DFT results

[r²SCAN] MnCo6Al5 (space group Cmmm): net transport spin polarization along the majority-spin direction = 0.00 %, minimum directional plasma frequency = 1.72 eV, maximum directional plasma frequency ω_p,max = 3.88 eV, ρ_0λ = 19.0 10⁻¹⁶ Ω m², product of bulk resistivity and mean free path along the most favourable axis = 11.3 10⁻¹⁶ Ω m², product of bulk resistivity and mean free path along the least favourable axis = 45.9 10⁻¹⁶ Ω m²
[r²SCAN] Al₂Mn₃Ge (space group Cmmm): net transport spin polarization along the majority-spin direction = 0.00 %, minimum directional plasma frequency = 3.14 eV, maximum directional plasma frequency ω_p,max = 4.15 eV, ρ_0λ = 16.0 10⁻¹⁶ Ω m², product of bulk resistivity and mean free path along the most favourable axis = 12.4 10⁻¹⁶ Ω m², product of bulk resistivity and mean free path along the least favourable axis = 23.1 10⁻¹⁶ Ω m²